CsFeF3 in Cmmm
functional: r2SCAN+U
net magnetization: 0.0 μB per atom
lab value: CsFeF3 (6H, P63/mmc): saturation moment per atom = 0.28 μB

LiVO2F2 in P21/c
functional: r²SCAN
number of electrons in occupied 3d states per V atom: 2.8
centre of gravity of the occupied V 3d states with respect to the top of the valence band: -3.32 eV
number of electrons in occupied 2p states per O atom: 4.7
centre of gravity of the occupied O 2p states with respect to the top of the valence band: -2.12 eV
number of electrons in occupied 2p states per F atom: 5.6
centre of gravity of the occupied F 2p states with respect to the top of the valence band: -2.76 eV